{"compound": "dried amorphous SiO2, with strained, exposed Si and 1.4 free OH per nm²", "system": "O atom (bonded to H and O; donating an H bond to O) of intact adsorbed H2O2, coverage 0.69 per nm²", "method": "r2SCAN ΔSCF on r2SCAN+rVV10 geometries", "remark": "its lab check passed, but had no case like this; one small patch, and a learned potential made the glass; the surface is metastable, as it has a lower form", "initial-state part of the O 1s shift (relative to the substrate's own line) [eV]": 1.94}